Crystal, Space group, Case, Theory, Remark, Result
baddeleyite-type hafnium dioxide, -, "Ru in an interstitial position, total spin moment of 1 μB in the +3 charge state and 2 μB in the +2 charge state", DD-r²SCAN, "a lower electronic state was found; the spin is unsure; such barriers missed their lab check, and real ones can be far lower", "Marcus-theory energy barrier to electron capture, initial charge +3 1.00 eV"
elemental silicon-I, -, "substitutional Y dopant, total spin moment of 1 μB in the 0 charge state and 0 μB in the -1 charge state", DD-r²SCAN, "such barriers missed their lab check, and real ones can be far lower", "Marcus-theory energy barrier to electron capture, initial charge 0 0.37 eV; Marcus barrier for hole capture in charge state -1 0.27 eV"
cubic gallium monophosphide, -, "Ru dopant on a Ga site, total spin moment of 0 μB in the +1 charge state and 1 μB in the 0 charge state", HISS, "such barriers missed their lab check, and real ones can be far lower", "Marcus-theory energy barrier to electron capture, initial charge +1 2.18 eV; classical barrier for hole capture at charge state 0 (configuration-coordinate diagram) 0.62 eV; Marcus barrier for hole capture in charge state 0 0.45 eV"
alpha-quartz silicon(IV) oxide, P3221, "defect pair of H in an interstitial position and a Hf dopant on a Si site, total spin moment of 0 μB in the +1 charge state and 1 μB in the 0 charge state", DD-r²SCAN, "one charge is never the lowest (negative U); such barriers missed their lab check, and real ones can be far lower", "Marcus-theory energy barrier to electron capture, initial charge +1 0.26 eV"
4H-carborundum, -, "Nb dopant on a Si site, Si_k site, net magnetic moment 0 μB when the charge is +1 and 1 μB when it is 0", DD-r²SCAN, "such barriers missed their lab check, and real ones can be far lower", "Marcus-theory energy barrier to electron capture, initial charge +1 0.59 eV; classical barrier for hole capture at charge state 0 (configuration-coordinate diagram) 2.39 eV; Marcus barrier for hole capture in charge state 0 2.38 eV"
ordered Hf0.5Zr0.5O2, Pc, "Mn dopant on a Hf site, total spin moment of 3 μB in the 0 charge state and 4 μB in the -1 charge state", HISS, "such barriers missed their lab check, and real ones can be far lower", "Marcus-theory energy barrier to electron capture, initial charge 0 1.41 eV"
beta-trisilicon tetranitride, P63/m, "defect pair of H in an interstitial position and a C dopant on a Si site, total spin moment of 0 μB in the +1 charge state and 1 μB in the 0 charge state", HSE06, "one charge is never the lowest (negative U); one vibration describes it poorly; such barriers missed their lab check, and real ones can be far lower", "Marcus-theory energy barrier to electron capture, initial charge +1 0.67 eV; classical barrier for hole capture at charge state 0 (configuration-coordinate diagram) 1.73 eV; Marcus barrier for hole capture in charge state 0 0.79 eV"
wurtzite GaN, P63mc, "vacancy of Ga, net spin 3 μB at charge 0 and 2 μB at charge -1", DD-r²SCAN, "the spin is unsure; the carrier changes its orbital on the way; such barriers missed their lab check, and real ones can be far lower", "Marcus-theory energy barrier to electron capture, initial charge 0 0.98 eV"